DFT results

Within DFT (r2SCAN), an O atom (bonded to 1 In and 3 Zn; 3.43 Å from the defect) at an O vacancy (charge +2; the missing O was bonded to 3 In and 1 Zn; nearest metals In at 2.2 Å, Zn at 2.3 Å, In at 2.4 Å, In at 2.6 Å and Ga at 3.1 Å) in InGaZnO4 in the amorphous phase (remark: such values missed their lab check; a learned potential made the glass) is found to have a ¹⁷O NMR quadrupolar coupling parameter C_Q of -1.45 MHz and a quadrupolar asymmetry parameter ηQ of 0.77.